DFT results

Ca2Sb2O7 (space group P21); r2SCAN (remark: without LO-TO splitting); highest phonon wavenumber at q = 0 (without LO–TO splitting) 793 cm⁻¹
Sr8SnPbO12 (space group R-3); r2SCAN; theoretical minimum direct band gap 2.903 eV